Calculated properties

Within GGA-PBEsol, MnCoFe2Al8 (P4/mmm) (1/1 SL) is found to have a mass density of 4.840 g/cm³, an average nearest-neighbor distance of 2.479 Å, an a-axis length of 2.994 Å, a lattice parameter c of 16.90 Å, a Mn–neighbour distance averaged over the 8 closest atoms of 2.489 Å and a Co–neighbour distance averaged over the 8 closest atoms of 2.482 Å.
Within r²SCAN, Co2Cu3Pd3 (Pmmm) (1/1 SL) is found to have a heat of formation of 0.01 eV per atom.